Calculated properties

Q: What does RPBE on r2SCAN+rVV10 geometries give for a single Fe adatom on suspended graphene with a tetravacancy made by removing one C atom and its three neighbours, each of its 6 edge atoms terminated by one H (remark: the same calculation in r2SCAN+rVV10 missed its lab check)?
A: The binding energy at the global-minimum site with respect to the free atom, positive if bound is 1.38 eV, the E$_{TS}$ − E$_{free}$ atom for penetration through the sheet is -0.45 eV, the energy of the most strongly bound site measured from the adatom state on the pristine sheet is -1.40 eV and the energy difference between the penetration transition state and an adatom on the pristine sheet, positive if the transition state is higher is -0.47 eV.